First-principles data

C in place of Si at the interface of Al(001) on Si(001), 1.69×10¹⁴ per cm²; DFT-HSE06 (remark: an idealized interface; the same calculation in r2SCAN failed its lab check); n-type SBH modulation by the interfacial dopant, relative to the undoped contact -0.01 eV
C in place of Si at the interface of Ti5Si3(0001) on Si(111), 1.95×10¹⁴ per cm²; DFT-HSE06 (remark: another sort of site lies lower; a lone dopant may differ; an idealized interface; the same calculation in r2SCAN failed its lab check); n-type SBH modulation by the interfacial dopant, relative to the undoped contact -0.10 eV
Zn impurity on the Ga site at the Ag(110)/GaAs(110) interface, 2.2×10¹⁴ per cm²; DFT-r2SCAN (remark: an idealized interface; this method failed its lab check on Si and Ge); n-type SBH modulation by the interfacial dopant, relative to the undoped contact 0.03 eV
interfacial Ge on Si lattice sites at the Al(001)/Si(001) contact, 0.42×10¹⁴ per cm²; DFT-r2SCAN (remark: an idealized interface; this method failed its lab check); n-type SBH modulation by the interfacial dopant, relative to the undoped contact 0.00 eV
arsenic impurity on the Si site at the 4H-SiC(0001)/Ti3SiC2(0001) interface, 3.05×10¹⁴ per cm²; DFT-r2SCAN (remark: carriers limit the shift; a lone dopant may differ; an idealized interface; this method failed its lab check on Si and Ge); n-type SBH modulation by the interfacial dopant, relative to the undoped contact -0.49 eV
substitutional P on the Si site at the C54-TiSi2(111)/Si(001) interface, 1.12×10¹⁴ per cm²; DFT-r2SCAN (remark: an idealized interface; this method failed its lab check); n-type SBH modulation by the interfacial dopant, relative to the undoped contact -0.04 eV
H as an interstitial at the interface of Pt(110) on β-Ga2O3(100), 0.94×10¹⁴ per cm²; DFT-r2SCAN (remark: an idealized interface; this method failed its lab check on Si and Ge); n-type SBH modulation by the interfacial dopant, relative to the undoped contact -0.20 eV
N_Si substitutional impurity at the TiSi(001)∥Si(111) interface, 1.95×10¹⁴ per cm²; DFT-HSE06 (remark: another sort of site lies lower; a lone dopant may differ; an idealized interface; the same calculation in r2SCAN failed its lab check); n-type SBH modulation by the interfacial dopant, relative to the undoped contact -0.15 eV
interfacial P occupying an Ge-or-Si site in the C49-TiSi2(010)/Si0.5Ge0.5(001) contact, 0.81×10¹⁴ per cm²; DFT-r2SCAN (remark: an idealized interface; this method failed its lab check); n-type SBH modulation by the interfacial dopant, relative to the undoped contact 0.05 eV
H as an interstitial at the interface of Ti5Si3(0001) on Si0.5Ge0.5(111), 1.88×10¹⁴ per cm²; DFT-r2SCAN (remark: an idealized interface; this method failed its lab check); n-type SBH modulation by the interfacial dopant, relative to the undoped contact -0.03 eV
Se in place of Ge at the interface of NiGe(010) on Ge(001), 1.55×10¹⁴ per cm²; DFT-HSE06 (remark: a coarse k-mesh; an idealized interface; the same calculation in r2SCAN failed its lab check); n-type SBH modulation by the interfacial dopant, relative to the undoped contact -0.02 eV
Ti substituting for Ni at the NiSi(100)/Si(111) interface, 1.3×10¹⁴ per cm²; DFT-HSE06 (remark: another sort of site lies lower; an idealized interface; the same calculation in r2SCAN failed its lab check); n-type SBH modulation by the interfacial dopant, relative to the undoped contact 0.01 eV
substitutional Pt on the Al site at the Al(001)/Si(001) interface, 1.69×10¹⁴ per cm²; DFT-HSE06 (remark: an idealized interface; the same calculation in r2SCAN failed its lab check); n-type SBH modulation by the interfacial dopant, relative to the undoped contact -0.02 eV
Ge_Si substitutional impurity at the NiSi(212)∥Si(001) interface, 0.56×10¹⁴ per cm²; DFT-r2SCAN (remark: an idealized interface; this method failed its lab check); n-type SBH modulation by the interfacial dopant, relative to the undoped contact 0.00 eV
Bi_Si substitutional impurity at the MoSi2(001)∥Si(110) interface, 0.8×10¹⁴ per cm²; DFT-r2SCAN (remark: an idealized interface; this method failed its lab check); n-type SBH modulation by the interfacial dopant, relative to the undoped contact -0.12 eV
CoSi2(001)/Si(001) contact with a half-monolayer Co interface layer and Pt dopant on the interfacial Co site, 1.69×10¹⁴ per cm²; DFT-r2SCAN (remark: an idealized interface; this method failed its lab check); n-type SBH modulation by the interfacial dopant, relative to the undoped contact -0.11 eV